compound  symmetry  case  theory  result
TlTbSe2  #166  -  rev-vdW-DF2  volume per atom 28.9 A^3/atom
Y3IrO(001)  #63  -  r²SCAN+rVV10  surface energy γ 1.22 J m-2
Ba3Hf2O7  #139  -  r²SCAN+U  volume per atom 15.8 A^3/atom
SrPd3Zn2  P6/mmm  (10-10) surface  r²SCAN  E_vac − E_F 2.73 eV
HgGaSbTe  #17  -  r²SCAN+rVV10  magnetic moment per atom 0.00 Bohr magnetons per atom
antiperovskite Ca3SnO(110)  #221  -  r²SCAN+rVV10  surface energy γ 1.08 J m-2
ordered AuIn0.5Ga0.5O2  #164  -  r²SCAN  magnetic moment per atom 0.00 Bohr magnetons per atom
FeCo4Ni8(205)  #12  -  r²SCAN  surface energy γ 2.52 J m-2
La3Cu4Ge4  Immm  (107) surface  r²SCAN  ΔE_O* (r2SCAN) -2.311 eV
MoRuP  Pnma  (210) surface  r²SCAN  H2O adsorption energy using the regularized-restored SCAN (r²SCAN) functional -0.91 eV; NH3 adsorption energy using the regularized-restored SCAN (r²SCAN) functional -1.31 eV; E_ads(H2O) − E_ads(NH3) (r2SCAN) 0.406 eV
Ca7FeRu16O48  P-31m  -  r²SCAN  volume per atom 12.3 A^3/atom
Cu6ZnAl3  P21/m  (001) surface  r²SCAN  E_vac − E_F 4.57 eV
HfSe3 (hafnium triselenide)  #11  -  r²SCAN+rVV10  density 7.30 g/cm^3; energy above the convex hull of competing phases -14 meV per atom; atomisation energy per atom 4.87 eV atom⁻¹
ZrAl2Ge  I4/mmm  -  PBEsol  elastic shear modulus 70 GPa; Young's modulus of elasticity 174 GPa
Ti4Ni4Ge7  #139  -  r²SCAN  elastic shear modulus 86 GPa; Young's modulus of elasticity 220 GPa
AgCdAlTe3  #9  -  r²SCAN  electronic contribution to the dielectric constant from r2SCAN 7.69
CaPdPb  #189  -  r²SCAN  elastic shear modulus 26 GPa; Young's modulus of elasticity 69 GPa
Y3Zr2N4  P-3m1  -  r²SCAN  elastic shear modulus 75 GPa; Young's modulus of elasticity 194 GPa
Mg6GaSn2  #189  -  r²SCAN  formation energy -0.18 eV atom⁻¹
LaAl3Ge3  #148  -  r²SCAN  lowest antisite pair formation energy 1.97 eV
Y2Ni2Cu  #71  -  r²SCAN  magnetic moment per atom 0.00 Bohr magnetons per atom
Heusler MgNi2In  #225  -  r²SCAN  formation energy -0.18 eV atom⁻¹
ZrFeSi(101)  #62  -  r²SCAN+rVV10  E_vac − E_F 3.61 eV
NdRh6Sb4  #187  -  r²SCAN  formation energy -0.64 eV atom⁻¹